| Compound | System | Functional | Remark | Result |
|---|---|---|---|---|
| amorphous In-Ga-Zn oxide (In:Ga:Zn = 2:2:1) | O atom (of a hydroxyl; neighbours Ga at 1.83 Å (which has 4 O), In at 2.18 Å (5 O); H at 0.986 Å; 0.99 Å from the defect) at interstitial H (charge +1; as a hydroxyl; nearest metals Ga at 2.3 Å, Ga at 2.5 Å, Zn at 2.6 Å, In at 2.7 Å and Zn at 3.2 Å) | LAK with a full core hole on r2SCAN geometries | such values missed their lab check; a learned potential made the glass | change in oxygen K-edge X-ray absorption onset energy from that of the same atom without the defect 1.18 eV; O K-edge XAS centroid shift vs. the same atom in the defect-free structure 0.85 eV |
| amorphous 2:3:1 indium-gallium-zinc oxide | O atom (neighbours Ga at 1.82 Å (which has 4 O), Ga at 1.93 Å (5 O), In at 2.19 Å (5 O), Zn at 2.31 Å (5 O); 2.58 Å from the defect) at an O vacancy (charge +2; the missing O was bonded to 2 In, 1 Ga and 1 Zn; nearest metals In at 2.3 Å, Zn at 2.3 Å, In at 2.9 Å, Ga at 2.9 Å and Ga at 3.4 Å) | LAK with a full core hole on r2SCAN geometries | such values missed their lab check; a learned potential made the glass | change in oxygen K-edge X-ray absorption onset energy from that of the same atom without the defect -0.09 eV; O K-edge XAS centroid shift vs. the same atom in the defect-free structure 0.09 eV |
| Ga-Zn-O in the amorphous phase (Ga:Zn at. ratio 2:1) | O atom (neighbours Ga at 1.82 Å (which has 4 O), Ga at 1.83 Å (4 O), Zn at 2.02 Å (4 O); 2.28 Å from the defect) at an O vacancy (charge +2; the missing O was bonded to 3 Ga; nearest metals Ga at 2.3 Å, Ga at 2.4 Å, Ga at 2.7 Å, Zn at 2.9 Å and Ga at 3.1 Å) | LAK with a full core hole on r2SCAN geometries | such values missed their lab check; a learned potential made the glass; includes a lasting rearrangement of the glass | change in oxygen K-edge X-ray absorption onset energy from that of the same atom without the defect -0.02 eV; O K-edge XAS centroid shift vs. the same atom in the defect-free structure -0.42 eV |
| a-InGaZnO4 cooled at a rate of 270 × 10¹² K/s | O atom (of a hydroxyl; neighbours Zn at 2.05 Å (which has 4 O), In at 2.22 Å (5 O), In at 2.25 Å (6 O); H at 0.966 Å; 0.97 Å from the defect) at interstitial H (charge +1; as a hydroxyl; nearest metals Zn at 2.5 Å, In at 2.8 Å, In at 2.8 Å, Ga at 3.0 Å and In at 3.1 Å) | r2SCAN with half a core hole | such values missed their lab check; a learned potential made the glass | change in oxygen K-edge X-ray absorption onset energy from that of the same atom without the defect 2.77 eV; O K-edge XAS centroid shift vs. the same atom in the defect-free structure 1.43 eV |
| Ga-Zn-O in the amorphous phase (Ga:Zn at. ratio 5:1) | O atom (neighbours Ga at 1.88 Å (which has 4 O), Ga at 1.90 Å (5 O), Ga at 1.91 Å (4 O); 2.16 Å from the defect) at an O vacancy (charge +2; the missing O was bonded to 2 Ga and 1 Zn; nearest metals Ga at 2.1 Å, Ga at 2.5 Å, Zn at 2.6 Å, Ga at 2.9 Å and Ga at 3.3 Å) | r2SCAN with half a core hole | such values missed their lab check; a learned potential made the glass; includes a lasting rearrangement of the glass | change in oxygen K-edge X-ray absorption onset energy from that of the same atom without the defect 0.72 eV; O K-edge XAS centroid shift vs. the same atom in the defect-free structure -0.37 eV |
| amorphous In-Ga-Zn oxide (In:Ga:Zn = 4:1:1) | O atom (neighbours Ga at 1.88 Å (which has 4 O), Ga at 1.96 Å (4 O), Zn at 2.15 Å (3 O), In at 2.16 Å (5 O); 2.33 Å from the defect) at an O vacancy (charge 0; the missing O was bonded to 2 In, 1 Ga and 1 Zn; nearest metals Zn at 1.7 Å, Ga at 2.0 Å, In at 2.4 Å, In at 2.6 Å and Ga at 3.2 Å) | LAK with a full core hole on r2SCAN geometries | such values missed their lab check; a learned potential made the glass | change in oxygen K-edge X-ray absorption onset energy from that of the same atom without the defect -0.37 eV; O K-edge XAS centroid shift vs. the same atom in the defect-free structure -0.22 eV |
| amorphous 2:1:2 indium-gallium-zinc oxide | O atom (neighbours In at 2.09 Å (which has 4 O), In at 2.12 Å (5 O), Zn at 2.17 Å (4 O), In at 2.18 Å (5 O); 2.32 Å from the defect) at an O vacancy (charge +2; the missing O was bonded to 2 In, 1 Ga and 1 Zn; nearest metals Ga at 2.1 Å, Zn at 2.4 Å, In at 2.4 Å, In at 2.7 Å and Ga at 3.0 Å) | r2SCAN with half a core hole | such values missed their lab check; a learned potential made the glass; includes a lasting rearrangement of the glass | change in oxygen K-edge X-ray absorption onset energy from that of the same atom without the defect 0.31 eV; O K-edge XAS centroid shift vs. the same atom in the defect-free structure -0.40 eV |
| amorphous 5:1:6 indium-gallium-zinc oxide | O atom (neighbours Zn at 1.96 Å (which has 4 O), Zn at 2.02 Å (4 O), Zn at 2.08 Å (3 O), In at 2.26 Å (6 O); 2.35 Å from the defect) at an O vacancy (charge 0; the missing O was bonded to 4 Zn; nearest metals Zn at 1.6 Å, Zn at 1.6 Å, Zn at 1.7 Å, Zn at 2.1 Å and Ga at 3.5 Å) | r2SCAN with half a core hole | such values missed their lab check; a learned potential made the glass | change in oxygen K-edge X-ray absorption onset energy from that of the same atom without the defect 0.00 eV; O K-edge XAS centroid shift vs. the same atom in the defect-free structure -0.05 eV |
| In-Zn-O in the amorphous phase (In:Zn at. ratio 1:1) | O atom (neighbours Zn at 1.89 Å (which has 3 O), Zn at 1.99 Å (4 O), Zn at 2.10 Å (6 O), In at 2.19 Å (6 O); 2.65 Å from the defect) at an O vacancy (charge 0; the missing O was bonded to 1 In and 3 Zn; nearest metals In at 1.9 Å, Zn at 2.0 Å, Zn at 2.3 Å, Zn at 2.4 Å and In at 2.9 Å) | LAK with a full core hole on r2SCAN geometries | such values missed their lab check; a learned potential made the glass; it may ionize in a larger cell | change in oxygen K-edge X-ray absorption onset energy from that of the same atom without the defect -0.30 eV; O K-edge XAS centroid shift vs. the same atom in the defect-free structure 0.04 eV |
| amorphous In-Zn oxide (In:Zn = 2:1) | O atom (of a hydroxyl; neighbours In at 2.25 Å (which has 5 O), In at 2.29 Å (6 O), In at 2.32 Å (6 O); H at 0.971 Å; 0.97 Å from the defect) at interstitial H (charge +1; as a hydroxyl; nearest metals Zn at 2.4 Å, In at 2.6 Å, Zn at 2.8 Å, In at 2.9 Å and In at 2.9 Å) | r2SCAN with half a core hole | such values missed their lab check; a learned potential made the glass | change in oxygen K-edge X-ray absorption onset energy from that of the same atom without the defect 2.41 eV; O K-edge XAS centroid shift vs. the same atom in the defect-free structure 1.71 eV |
| amorphous 1:4:1 indium-gallium-zinc oxide | O atom (neighbours Ga at 1.92 Å (which has 4 O), In at 2.15 Å (5 O), Ga at 2.18 Å (5 O), In at 2.19 Å (5 O); 2.5 Å from the defect) at an O vacancy (charge +2; the missing O was bonded to 1 In and 2 Ga; nearest metals In at 2.2 Å, Ga at 2.7 Å, Ga at 2.8 Å, In at 3.3 Å and Ga at 3.5 Å) | r2SCAN with a full core hole | such values missed their lab check; a learned potential made the glass | change in oxygen K-edge X-ray absorption onset energy from that of the same atom without the defect -0.62 eV; O K-edge XAS centroid shift vs. the same atom in the defect-free structure -0.07 eV |
| In-Zn-O in the amorphous phase (In:Zn at. ratio 1:5) | O atom (of a hydroxyl; neighbours Zn at 2.04 Å (which has 4 O), Zn at 2.05 Å (4 O), In at 2.14 Å (5 O); H at 0.979 Å; 0.98 Å from the defect) at interstitial H (charge +1; as a hydroxyl; nearest metals In at 2.5 Å, Zn at 2.5 Å, Zn at 2.6 Å, Zn at 2.8 Å and Zn at 2.8 Å) | LAK with a full core hole on r2SCAN geometries | such values missed their lab check; a learned potential made the glass; includes a lasting rearrangement of the glass | change in oxygen K-edge X-ray absorption onset energy from that of the same atom without the defect 2.23 eV; O K-edge XAS centroid shift vs. the same atom in the defect-free structure 1.08 eV |
| am-Ga2O3 | hydroxyl's O at interstitial H (charge +1) | r2SCAN with half a core hole | such values missed their lab check; a learned potential made the glass; some sites include a lasting rearrangement of the glass | O K-edge XANES onset energy shift with respect to the same atom in the defect-free host, 31-site average 1.86 eV; shift of the O K-edge absorption threshold with respect to the same atom in the absence of the defect, minimum across 31 sites 0.85 eV; displacement of the oxygen K-edge absorption threshold energy from the same atom's defect-free value, maximum over 31 sites 3.05 eV; variability (1 SD) of the O K-edge absorption threshold shift across 31 sites 0.51 eV; shift of the O K-edge absorption onset relative to the same atom without the defect, mean over the 26 sites bonded to 2 Ga 1.91 eV; shift of the O K-edge absorption onset relative to the same atom without the defect, mean over the 5 sites bonded to 3 Ga 1.59 eV |